DFT results

AgIn3Sb2Te2 (P-4m2, no. 115), neutral Ag vacancy; r²SCAN+rVV10; total magnetic moment change ΔM upon vacancy formation: 0.00 μB
AgBi4Te7 (P-3m1, no. 164), neutral Te vacancy; r²SCAN+rVV10; total magnetic moment change ΔM upon vacancy formation: 0.00 μB
PbLa2Se4 (I-42d, no. 122), neutral La vacancy; r²SCAN+rVV10; total magnetic moment change ΔM upon vacancy formation: 0.00 μB
Ca2PdAl3 (Cm, no. 8), neutral Pd vacancy; r²SCAN; total magnetic moment change ΔM upon vacancy formation: 0.00 μB
Ho2Ru3Ga9 (Cmcm, no. 63), neutral Ga vacancy; r²SCAN (remark: 4f moments left out); total magnetic moment change ΔM upon vacancy formation: 0.00 μB
scheelite SrWO4 (I41/a), neutral O vacancy; r²SCAN; total magnetic moment change ΔM upon vacancy formation: 0.00 μB
CaRhZn2 (Cmcm, no. 63), neutral Zn vacancy; r²SCAN; total magnetic moment change ΔM upon vacancy formation: 0.00 μB
Ta3Fe8Ga (P3m1, no. 156), neutral Fe vacancy; r²SCAN; total magnetic moment change ΔM upon vacancy formation: -0.97 μB
LaCuS3 (P21, no. 4), neutral Cu vacancy; r²SCAN; total magnetic moment change ΔM upon vacancy formation: 0.00 μB
ordered Zr0.5Ti0.5N (R-3m, no. 166), neutral N vacancy; r²SCAN; total magnetic moment change ΔM upon vacancy formation: 0.00 μB
ordered Hf0.875Zr0.125O2 (P-1, no. 2), neutral O vacancy; r²SCAN; total magnetic moment change ΔM upon vacancy formation: 0.00 μB
La2Pt3Si (Pmc21), neutral La vacancy; r²SCAN; total magnetic moment change ΔM upon vacancy formation: 0.00 μB